With r²SCAN+rVV10, we obtain for a wurtzite-structured Al0.67Sc0.33N(0001) thin film with cobalt (0001) top and bottom electrodes shorted together (8 cation planes thick, ordered alloy with zigzag chains of the rarer cation, hcp Co strained to fit the film, abrupt single-domain model, at the interface that the polarization points toward) (remark: not checked against measurements; an electrode reconstructed) a distance from the film's outermost cations to the electrode's first plane of 2.46 Å, a buckling of the electrode's first plane of 0.33 Å, a Bader charge of the nearer half of the electrode of -4.17 e/nm², a mean magnetic moment in the electrode's first plane of 1.80 μB, a mean Bader charge of the film's outermost N of -2.21 e and a greatest height of the film's N beyond its outermost cations of -0.50 Å.
With r²SCAN-D4/SMD//B3LYP-D4, we obtain for wet-chemical scission of the organosilicate low-k model compound Si(OSiH3)2(OH)–CH3 at its Si–C bond by two molecules of HF in aqueous medium (reactants plus 3 explicit H2O, preformed etchant complex conc. 1 M, associative mechanism) (remark: this method missed its lab check) a Gibbs energy of the reactant complex relative to the separated reactants (25 °C) of 24.3 kJ/mol, a Gibbs energy of the first transition state relative to the separated reactants (Si-F forms and H transfer, 25 °C) of 67.5 kJ/mol, a Gibbs energy of the intermediate relative to the separated reactants (adduct, 25 °C) of 54.5 kJ/mol, a Gibbs energy of the second transition state relative to the separated reactants (Si-C breaks and 2 H transfers, 25 °C) of 155.1 kJ/mol and a Gibbs energy of the product complex relative to the separated reactants (25 °C) of -81.6 kJ/mol.
Calculations on the oxidation of the Si–Si bond in the silicon cluster model SiH(SiH3)F-SiH3 by ClO⁻ in aqueous solution (with 3 extra water molecules treated explicitly, 1 mol L⁻¹ etchant, oxidation via a multistep mechanism) with LC-ωPBE-D3(BJ)/SMD//B3LYP-D4 (remark: this method missed its lab check; the change with temperature is unreliable; only the oxidant's O transfer was searched, and its Cl transfer may be much faster) yield a log10 of the Eyring rate per bond in s⁻¹ (80 °C, 1 mol/L of etchant) of 2.5.
With r²SCAN+rVV10, we obtain for planar-constrained hexagonal h-ZnO with 16.7% of the cations replaced by Li and 16.7% by Y (zero external stress, random alloy modelled by one Zn32Li8Y8O48 SQS) (remark: not checked against measurements) a lattice constant a of 3.487 Å and a lattice constant c of 4.514 Å.